Calculated properties

rutile tin dioxide, self-trapped hole (STH) by r2SCAN → trapping energy 0.19 eV, level above valence band 1.10 eV, distortion energy 0.91 eV, hopping barrier 0.13 eV